First-principles data

Crystal & Symmetry & Case & Functional & Remark & Result \\
\hline
the gas-phase reaction AsH2(hmds) → AsH + SiMe3(NHSiMe3) & - & hmds: bis(trimethylsilyl)amido & transition-state theory on PBE0-D3(BJ) & not checked against measurements; the products need a change of spin & log10 of the high-pressure-limit rate constant in s⁻¹ at 200 °C -6.4; log10 of the high-pressure-limit rate constant in s⁻¹ at 300 °C -3.0; log10 of the high-pressure-limit rate constant in s⁻¹ at 400 °C -0.5 \\
AlMe2Cl adsorbed on bare Si(111), with adatoms and rest atoms (2×2) & - & adsorbed as the whole molecule, 0.65 per square nanometre & RPA+rSE@PBEsol//r2SCAN+rVV10 & not checked against measurements; partly dissociated, with a bond stretched by over 18%; counts from the monomer, though the vapour can be largely dimers; at best metastable, as a reacted form is lower in r2SCAN+rVV10 & energy of adsorption, negative when adsorption is favorable -1.59 eV \\
Nb$_5$Ba$_2$O$_9$ & No. 123 & after r2SCAN structural relaxation & LAK + Boltzmann transport with a constant mean free path & the same calculation in r2SCAN missed its lab check; so anisotropic that a polycrystal's value can lie far from the mean & apparent Hall density at T = 295 K based on the magnitude of the average R$_H$ 1.80 ×10²² cm⁻³; carrier Hall mobility normalised to a mean free path of 1 nm at 295 K 1.12 cm2/V·s \\
the aqueous cleavage of the Ge-O bond of GeH(GeH3)2-OH (a cluster model of germanium) by HF & - & 3 further explicit waters, etchant at 1 mol/L, associative path & ωB97M-V/C-PCM//B3LYP-D4 & this method missed its lab check & relative Gibbs energy of the pre-reactive complex (25 °C, separated reactants as zero) 27.1 kJ/mol; first transition-state Gibbs energy referenced to infinitely separated reactants (germanium–fluorine bond formation and 4 hydrogen transfers, 25 °C) 71.0 kJ/mol; relative Gibbs energy of the intermediate adduct (25 °C, separated reactants taken as zero) 4.2 kJ/mol; Gibbs free energy change from the separated reactants to the product complex at 25 °C 11.1 kJ/mol \\
Li2AgAl & F-43m & - & r2SCAN meta-GGA & not checked against measurements & Li s-orbital share of the PDOS at E$_F$ 7 %; Li p contribution to the projected density of states at the Fermi level 6 %; Ag s-orbital share of the PDOS at E$_F$ 4 %; Ag p contribution to the projected density of states at the Fermi level 5 %; PDOS_Ag-d(E$_F$)/ΣPDOS(E$_F$) 6 %; Al s-orbital share of the PDOS at E$_F$ 5 % \\
clean RuAl(110) slab & - & surface Ru atom (bonded to 6 Al and 4 Ru, and to 2 C of the adsorbate; 0.2 Å above the adsorbate-free surface's top heavy atom) beside intact adsorbed hexafluoroacetylacetone (enol), areal coverage of 1.00 per square nanometer & r2SCAN on r2SCAN+rVV10 geometries & - & Bader effective charge of ruthenium in the ground state -1.39 e; Bader atomic charge q(Ru) in the core-hole final state, hole charge counted -1.34 e \\
gas-phase reaction Al(acac)Cl2 → Al(CH3)Cl2 + CH3C(O)CHCO & - & acac: acetylacetonate & transition-state theory on ωB97M(2)//PBE0-D3(BJ) with Lindemann falloff & the same calculation in ωB97M-V missed its lab check on main-group rates; the saddle lies below the separated products; a bond opens before this saddle, over an unknown barrier & log10 of the upper limit to the rate constant in s⁻¹ at 300 °C in 100 Pa of N$_2$ -12.3 \\
tetragonal (P42/nmc) ZrO2 with Sc on 6.25% of the cation sites, compensating vacancies on 1.56% of the O sites and uncompensated vacancies on 3.12% of the O sites & - & stress-free, one quasi-random Zr30Sc2O61 cell & r2SCAN+rVV10 & not checked against measurements & B$_{VRH}$ 190 GPa; Hill shear modulus, G$_H$ 71 GPa \\